Simulation summary

When SiMe3(NEt2) adsorbed on bare Ru(0001) (coverage 0.99 per nm², intact) is calculated with r2SCAN+rVV10, the minimum N-Ru distance between adsorbate N and surface Ru is 2.51 angstrom, the largest change in Si–N bond distance upon adsorption is 0.087 angstrom, the largest change in C–N bond distance upon adsorption is 0.030 angstrom and the largest change in C–H bond distance upon adsorption is 0.022 angstrom.